Computed values

Crystal & Symmetry & Case & Method & Remark & Result \\
\hline
MgSrF2 & R-3m, #166 & - & DFT-LDA & without LO-TO splitting & top zone-centre optical mode 324 cm-1 \\
Sr2Rh3Zn & R-3m, #166 & - & GGA-PBEsol & - & electrical resistivity at 300 K 55 micro-ohm cm \\
Hf3C2N & P-3m1, #164 & [0001]–[1-100] shear strain: +3.6% & r²SCAN & - & mean nearest-neighbour (NN) spacing 2.252 Å; d_min(N–first shell) 2.266 Å; longest N bond length in the first coordination shell 2.357 Å \\
Ga6NP4As & P3m1, #156 & - & HSE & - & computed bandgap energy 0.3 eV \\